When SrHg(SeO₃)₂ (P2₁/c) is calculated with HSE06, the calculated direct band gap is 4.71 eV. When BaNH (I4mm) is calculated with HSE06, the calculated direct band gap is 2.69 eV.